Calculated properties

Task: estimate the HISS result for a Sr atom occupying a Ba lattice site (Sr<sub>Ba</sub>) in Ba<sub>3</sub>Cr<sub>2</sub>S<sub>6</sub> (R-3c, #167) (1-in-12 replacement) (remark: not the ground state).
Answer: calculated maximum gap around the Fermi energy 2.358 eV, calculated energy of the lowest unoccupied state relative to the highest occupied state 2.358 eV, net spin magnetic moment per cell 24 μB and maximum local spin moment 3.107 μB

Task: estimate the DD-RSH-CAM result for a neutral H interstitial (H<sub>i</sub>) in RbPbSbCl<sub>6</sub> (P312, #149) (27 atoms/cell) (remark: doubtful).
Answer: calculated maximum gap around the Fermi energy 3.300 eV